Calculated properties

With r2SCAN meta-GGA, we obtain for the 119Sn Mössbauer spectrum of orthorhombic Sn<sub>4</sub>Sr<sub>4</sub>Ba<sub>3</sub> (space group Immm, orthorhombic) a mean IS (vs. CaSnO<sub>3</sub> or SnO<sub>2</sub>) of 1.90 mm/s.
With r2SCAN meta-GGA, we obtain for the 119Sn Mössbauer spectrum of Cu4SnS4 (space group P21/c) a mean IS (vs. CaSnO<sub>3</sub> or SnO<sub>2</sub>) of 1.84 mm/s.
Calculations on the 119Sn Mössbauer spectrum of tetragonal Sn<sub>3</sub>Pd<sub>4</sub>MgSr<sub>2</sub> (space group P-4m2, tetragonal) with r2SCAN meta-GGA yield a mean IS (vs. CaSnO<sub>3</sub> or SnO<sub>2</sub>) of 1.79 mm/s.
Calculations on the 119Sn Mössbauer spectrum of La2Fe3Sn5 (space group C2/m) with r2SCAN meta-GGA yield a mean IS (vs. CaSnO<sub>3</sub> or SnO<sub>2</sub>) of 1.92 mm/s.
Calculations on the 119Sn Mössbauer spectrum of Ba3Fe2Sn7 (space group Cmmm) with r2SCAN meta-GGA yield a mean IS (vs. CaSnO<sub>3</sub> or SnO<sub>2</sub>) of 2.26 mm/s.
Calculations on the 119Sn Mössbauer spectrum of Mg4RhPtSn2 (space group P-6m2) with r2SCAN meta-GGA yield a mean IS (vs. CaSnO<sub>3</sub> or SnO<sub>2</sub>) of 1.68 mm/s.
With r2SCAN meta-GGA, we obtain for the 119Sn Mössbauer spectrum of monoclinic SnGaInO<sub>5</sub> (space group P2/m, monoclinic) a mean IS (vs. CaSnO<sub>3</sub> or SnO<sub>2</sub>) of 0.10 mm/s.
Calculations on the 119Sn Mössbauer spectrum of tetragonal Sn<sub>2</sub>Cu<sub>5</sub>Mn (space group P4/mmm, tetragonal) with r2SCAN meta-GGA yield a mean IS (vs. CaSnO<sub>3</sub> or SnO<sub>2</sub>) of 1.50 mm/s.
With r2SCAN meta-GGA, we obtain for the 119Sn Mössbauer spectrum of Li2Sn3(P2O7)2 (space group P-1) a mean IS (vs. CaSnO<sub>3</sub> or SnO<sub>2</sub>) of 3.97 mm/s.
Calculations on the 119Sn Mössbauer spectrum of LaCu2Sn2 (space group P21/m) with r2SCAN meta-GGA yield a mean IS (vs. CaSnO<sub>3</sub> or SnO<sub>2</sub>) of 1.82 mm/s.
Calculations on the 119Sn Mössbauer spectrum of orthorhombic Sn<sub>4</sub>SrTe<sub>5</sub> (space group Immm, orthorhombic) with r2SCAN+rVV10 yield a mean IS (vs. CaSnO<sub>3</sub> or SnO<sub>2</sub>) of 3.59 mm/s.
With r2SCAN meta-GGA, we obtain for the 119Sn Mössbauer spectrum of hexagonal SnAgSc (space group P-62m, hexagonal) a mean IS (vs. CaSnO<sub>3</sub> or SnO<sub>2</sub>) of 1.68 mm/s.
Calculations on the 119Sn Mössbauer spectrum of monoclinic Sn<sub>3</sub>Rh<sub>7</sub> (space group C2/m, monoclinic) with r2SCAN meta-GGA yield a mean IS (vs. CaSnO<sub>3</sub> or SnO<sub>2</sub>) of 1.40 mm/s.
Calculations on the 119Sn Mössbauer spectrum of orthorhombic Sn<sub>3</sub>Ni<sub>2</sub>Y<sub>3</sub> (space group Cmcm, orthorhombic) with r2SCAN meta-GGA yield a mean IS (vs. CaSnO<sub>3</sub> or SnO<sub>2</sub>) of 1.72 mm/s.
Calculations on the 119Sn Mössbauer spectrum of monoclinic Sn<sub>2</sub>CoZr<sub>2</sub> (space group C2/m, monoclinic) with r2SCAN meta-GGA yield a mean IS (vs. CaSnO<sub>3</sub> or SnO<sub>2</sub>) of 1.67 mm/s.
With r2SCAN+rVV10, we obtain for the 119Sn Mössbauer spectrum of skutterudite Ir<sub>2</sub>Sn<sub>3</sub>Te<sub>3</sub> a mean IS (vs. CaSnO<sub>3</sub> or SnO<sub>2</sub>) of 2.13 mm/s.
Calculations on the 119Sn Mössbauer spectrum of tetragonal Sn<sub>3</sub>InMg<sub>4</sub>Ba<sub>2</sub> (space group P-4m2, tetragonal) with r2SCAN meta-GGA yield a mean IS (vs. CaSnO<sub>3</sub> or SnO<sub>2</sub>) of 1.91 mm/s.
With r2SCAN meta-GGA, we obtain for the 119Sn Mössbauer spectrum of Pr3Sn5 (space group Cmcm) a mean IS (vs. CaSnO<sub>3</sub> or SnO<sub>2</sub>) of 2.14 mm/s.
With r2SCAN meta-GGA, we obtain for the 119Sn Mössbauer spectrum of monoclinic Bi<sub>3</sub>Sn<sub>3</sub>Au<sub>8</sub> (space group C2/m, monoclinic) a mean IS (vs. CaSnO<sub>3</sub> or SnO<sub>2</sub>) of 2.40 mm/s.
Calculations on the 119Sn Mössbauer spectrum of orthorhombic Sn<sub>3</sub>Pd<sub>2</sub>Y<sub>3</sub> (space group Cmcm, orthorhombic) with r2SCAN meta-GGA yield a mean IS (vs. CaSnO<sub>3</sub> or SnO<sub>2</sub>) of 1.71 mm/s.
With r2SCAN meta-GGA, we obtain for the 119Sn Mössbauer spectrum of tetragonal Sn<sub>3</sub>Zn<sub>4</sub>Ca (space group P4/mmm, tetragonal) a mean IS (vs. CaSnO<sub>3</sub> or SnO<sub>2</sub>) of 1.88 mm/s.
With r2SCAN meta-GGA, we obtain for the 119Sn Mössbauer spectrum of tetragonal Sn<sub>3</sub>AuK (space group I4mm, tetragonal) a mean IS (vs. CaSnO<sub>3</sub> or SnO<sub>2</sub>) of 2.37 mm/s.
Calculations on the 119Sn Mössbauer spectrum of InSnSb (space group Cm) with r2SCAN+rVV10 yield a mean IS (vs. CaSnO<sub>3</sub> or SnO<sub>2</sub>) of 2.57 mm/s.
Calculations on the 119Sn Mössbauer spectrum of Ca3La3Sn4 (space group Amm2) with r2SCAN meta-GGA yield a mean IS (vs. CaSnO<sub>3</sub> or SnO<sub>2</sub>) of 1.88 mm/s.